DFT results

Within ωB97X-D3(BJ), gaseous Ti(NMe2)3(SMe) (name: tris(dimethylamido)(methanethiolato)titanium) is found to have a min. Ti-N distance (centre to ligand) of 1.864 Å, a largest Ti–N separation between centre and ligand of 1.878 Å, a d(Ti–S) of 2.339 Å, a minimum N-Ti-N angle of 108 °, a largest N–Ti–N bond angle of 111 ° and a smallest angle between Ti–N and Ti–S bonds at the same Ti atom of 106 °.